Computed values

skutterudite-type NiSb3 (cell and coordinates from the r²SCAN meta-GGA) was studied in r²SCAN+SOC + Boltzmann transport with a constant mean free path (remark: the same calculation in r2SCAN missed its lab check), where its 295 K ordinary Hall coeff. (low field, − for electrons, + for holes) equals -7.80 ×10⁻¹⁰ m³/C.

Within r²SCAN+rVV10, one H2 molecule in vitreous AlN (most stable site in a single supercell, center 2.37 Å from the nearest unperturbed host atom, shortest guest–host distance d(H–N) = 2.21 Å) (remark: not checked against measurements; a learned potential made the glass; for the intact gas, which may also react with the glass) is found to have a ΔE_sol (free gas → dissolved state, negative if exothermic) of 0.14 eV and a ZPE correction to E_sol of 0.13 eV.

A Ga atom (bonded to 4 O at 1.82 to 1.91 Å) in amorphous indium gallium zinc oxide with an atomic ratio of In:Ga:Zn = 3:1:2 (defect-free quenched configuration #1) was studied in r²SCAN (remark: such values missed their lab check; a learned potential made the glass), where its nuclear quadrupole coupling constant C_Q of ⁷¹Ga equals 12.6 MHz and its quadrupolar asymmetry parameter ηQ equals 0.67.

Within r²SCAN, the γ-line for a rigid shift of 1/2[1-10] on the (111) plane of zinc selenide (ZnSe) [F-43m] (shuffle-type slip plane) (remark: not checked against measurements) is found to have a γus (normal and lateral relaxation) of 758 mJ/m² and a normalized displacement at the GSFE curve maximum, with sideways relaxation also allowed of 0.5.